DFT results

When In4GaP5 (space group Imm2) (-3.6% uniaxial strain along [001], other dimensions held) is calculated with DFT (LDA), the calculated band gap is 0.83 eV. Experiment gives unstrained Ga0.2In0.8P (alloy, F-43m) a band gap of 1.54 eV (single crystal, 300 K, direct, absorption).